Q: What does HSE06 hybrid DFT give for cubic CoRh$_2$O$_4$ in Fd$\bar{3}$m, #227?
A: The magnetization M is 0.00 μB/atom.

Task: estimate the r2SCAN meta-GGA result for orthorhombic Ti$_{10}$Al$_3$Sb$_3$ in Fmm2, #42.
Answer: magnetization M 0.00 μB/atom

Task: estimate the r2SCAN meta-GGA result for ZrZnGa2 in P4/mmm.
Answer: magnetization M 0.00 μB/atom

Task: estimate the r2SCAN meta-GGA result for Ca2Pt12Si7 in P-3.
Answer: magnetization M 0.00 μB/atom

Q: What does r2SCAN meta-GGA give for hexagonal SrYSi$_4$N$_7$ in P6$_3$mc, #186?
A: The magnetization M is 0.00 μB/atom.

Task: estimate the r2SCAN meta-GGA result for tetragonal CaCu$_2$O$_4$ in I4$_1$/a, #88.
Answer: magnetization M 0.00 μB/atom

Q: What does r2SCAN+rVV10 give for trigonal TiTaTe$_4$ in P$\bar{3}$m1, #164?
A: The magnetization M is 0.00 μB/atom.

Task: estimate the r2SCAN meta-GGA result for orthorhombic Pd$_3$Si in Pnma, #62.
Answer: magnetization M 0.00 μB/atom

Q: What does r2SCAN+U give for orthorhombic Ba$_2$Pb$_2$CuFeO$_6$ in Pnc2, #30?
A: The magnetization M is 0.00 μB/atom.

Task: estimate the r2SCAN meta-GGA result for trigonal Ba$_2$In$_7$ in P$\bar{3}$m1, #164.
Answer: magnetization M 0.00 μB/atom

Q: What does r2SCAN meta-GGA give for tetragonal CuGaSnS$_4$ in I$\bar{4}$, #82?
A: The magnetization M is 0.00 μB/atom.

Q: What does r2SCAN meta-GGA give for tetragonal K$_2$BaTa$_2$O$_7$ in I4/mmm, #139?
A: The magnetization M is 0.00 μB/atom.

Q: What does r2SCAN+rVV10 give for VTe in P4/nmm?
A: The magnetization M is 0.00 μB/atom.

Task: estimate the r2SCAN meta-GGA result for ScTiAs in P4/nmm (remark: the magnetic order is undecided).
Answer: magnetization M 0.00 μB/atom

Q: What does r2SCAN+rVV10 give for monoclinic AgSbTe in C2/m, #12?
A: The magnetization M is 0.00 μB/atom.

Experiment gives FeCo (Pm-3m) a saturation moment per atom of 2.42 μB (ordered alloy).
Task: estimate the r2SCAN meta-GGA result for B2 FeCo in Pm$\bar{3}$m, #221.
Answer: magnetization M 2.41 μB/atom

Q: What does r2SCAN+U give for tetragonal FeTiTaO$_6$ in P4$_2$nm, #102?
A: The magnetization M is 0.00 μB/atom.

Q: What does r2SCAN meta-GGA give for AlSbO4·H2O in P-1?
A: The magnetization M is 0.00 μB/atom.

Task: estimate the r2SCAN+rVV10 result for trigonal Sr$_2$(CN$_2$)F$_2$ in P$\bar{3}$m1, #164.
Answer: magnetization M 0.00 μB/atom

Q: What does r2SCAN meta-GGA give for orthorhombic TaCo$_2$B in Pnma, #62 (remark: the magnetic order is undecided)?
A: The magnetization M is 0.00 μB/atom.

Task: estimate the r2SCAN meta-GGA result for tetragonal YNiAl$_5$ in P4/mmm, #123.
Answer: magnetization M 0.00 μB/atom

Q: What does r2SCAN meta-GGA give for B2 LaMg in Pm-3m?
A: The magnetization M is 0.00 μB/atom.

Q: What does r2SCAN meta-GGA give for monoclinic TiNb$_2$C$_2$ in C2/m, #12?
A: The magnetization M is 0.00 μB/atom.

Q: What does HSE06 hybrid DFT give for orthorhombic ZrSnO$_4$ in Cmmm, #65?
A: The magnetization M is 0.00 μB/atom.

Task: estimate the r2SCAN+rVV10 result for rhombohedral ScIn$_3$S$_6$ in R3, #146.
Answer: magnetization M 0.00 μB/atom

Q: What does r2SCAN meta-GGA give for V2Cr2C3 in Cmcm (remark: the magnetic order is undecided)?
A: The magnetization M is 0.00 μB/atom.

Task: estimate the HSE06 hybrid DFT result for tetragonal ordered Cd$_{0.5}$Zn$_{0.5}$SiP$_2$ in I$\bar{4}$, #82.
Answer: magnetization M 0.00 μB/atom

Task: estimate the r2SCAN+rVV10 result for alpha-CaF$_2$.
Answer: magnetization M 0.00 μB/atom

Q: What does r2SCAN meta-GGA give for monoclinic Mn$_3$Ga$_4$ in C2/m, #12 (remark: the magnetic order is undecided)?
A: The magnetization M is 0.00 μB/atom.

Task: estimate the r2SCAN+U result for CaLaFeTaO6 in Pc.
Answer: magnetization M 0.00 μB/atom

Task: estimate the r2SCAN+rVV10 result for monoclinic CaY$_2$Te$_4$ in P2/m, #10.
Answer: magnetization M 0.00 μB/atom

Task: estimate the r2SCAN meta-GGA result for HfTi3 in P6/mmm.
Answer: magnetization M 0.00 μB/atom